DFT results

| formula | space group | system | method | result |
|---|---|---|---|---|
| PdF4 | Fdd2, no. 43 | (100) surface plane, 6.9 Å slab | HISS | ionisation energy 11.3 eV |
| BaCu4As2 | R-3m, no. 166 | (10-10) surface plane, 6.0 Å slab | HSE06 hybrid DFT | electron work function 3.4 eV |
| CdHgS2 | P4/mmm | - | HSE06 hybrid DFT | calculated electronic band gap 0.0 eV |
| Ge11Si | P-4m2, no. 115 | neutral Si-on-Ge antisite (Si_Ge) (site 3 of 6), 24 atoms per supercell | HSE06 hybrid DFT | calculated maximum gap around the Fermi energy 0.844 eV; calculated HOMO-LUMO energy gap ΔEHL 0.844 eV |
| SrCaTi2O6 | I-42m, no. 121 | (100) surface plane, 5.4 Å slab | LDA+U | calculated direct gap Eg,dir 3.462 eV |
| BaCaZn2Sn2 | Imm2 | - | r2SCAN meta-GGA | near-Fermi-level density of states (DOS, window half-width ≈ 0.4 eV) 0.246 states/eV per atom |
| ScAgZn2 | Fm-3m, no. 225 | La dopant on a Sc site (La_Sc), 1 out of 8 | optB88-vdW | near-Fermi-level density of states (DOS, window half-width ≈ 0.4 eV) 0.431 states/eV per atom |
| ordered Mg0.5Cd0.5S | Pmc21, no. 26 | - | DFT (PBEsol) | heat of formation -1.0 eV/atom |